The recoil ejection of H from the surface of rearranged form of α-cristobalite SiO2(101) with NH2 (kick along the outward normal to the H atom, which has 1 H-N bond to the surface and is outermost, 1.63 nm² cell at 0 K, one trajectory after a recoil of 5.469 eV) was studied in r²SCAN molecular dynamics, where its restoring force on the hydrogen atom at t = 1.81 fs equals 5.59 eV/Å, its restoring force on the hydrogen atom at t = 4.56 fs equals 2.56 eV/Å, its restoring force on the hydrogen atom at t = 10.46 fs equals 0.34 eV/Å, its restoring force on the hydrogen atom at t = 17.38 fs equals 0.07 eV/Å and its restoring force on the hydrogen atom at t = 26.19 fs equals 0.02 eV/Å.
The recoil ejection of H from the surface of rearranged form of amorphous Si3N4 with NH2 and NH (kick along the outward normal to the H atom, which has 1 H-N bond to the surface and is outermost, 1.16 nm² cell at 0 K, one trajectory after a recoil of 5.724 eV) was studied in r²SCAN molecular dynamics (remark: a learned potential made the glass), where its restoring force on the hydrogen atom at t = 1.74 fs equals 5.45 eV/Å, its restoring force on the hydrogen atom at t = 4.16 fs equals 4.35 eV/Å, its restoring force on the hydrogen atom at t = 8.98 fs equals 0.54 eV/Å, its restoring force on the hydrogen atom at t = 16.58 fs equals 0.00 eV/Å and its restoring force on the hydrogen atom at t = 24.5 fs equals 0.01 eV/Å.